DFT results

* HfO6W2 (space group P21/c): DFT (r2SCAN) formation energy -2.65 eV per atom
* BiIrO5Y (space group P21/c): r2SCAN+rVV10 formation energy -1.97 eV per atom
* Ag5NOPSb (space group Pmma): r2SCAN+rVV10 formation energy -0.17 eV per atom
* Cu4O4Sn (space group P42/nmc): r2SCAN+rVV10 formation energy -0.64 eV per atom
* CdF4K4S (space group I4/mmm): DFT (r2SCAN) formation energy -2.44 eV per atom
* Ge2MoO7 (space group P21): r2SCAN+rVV10 formation energy -1.94 eV per atom
* CaFeIn3O4 (space group C2/m): DFT (r2SCAN) formation energy -1.68 eV per atom
* BaCuO3Y (space group C2/m): DFT (r2SCAN) formation energy -2.63 eV per atom
* Ca3Sb4Y2 (space group Pc): DFT (r2SCAN) formation energy -1.29 eV per atom
* AuGeV2 (space group C2/c): DFT (r2SCAN) formation energy -0.06 eV per atom
* LaAg3Sb2 (space group P4/nmm): r2SCAN+rVV10 formation energy -0.55 eV per atom
* MgTi3O4 (space group R3): r2SCAN+U formation energy -2.66 eV per atom